First-principles data

CuY2B2 [Cmmm, #65] by r2SCAN meta-GGA → site moments (Y) 0.07 μB